Simulation summary

| Compound | Symmetry | Theory | Remark | Mixing enthalpy with respect to P63/mmc La2Sn and P63/mmc Ca2Sn [meV per atom] |
|---|---|---|---|---|
| Sn2La3Ca | P-3m1 | PET-MAD-S 1.6 (machine-learned potential) | doubtful: the cell and its end members may not have kept one structure | 24.75 |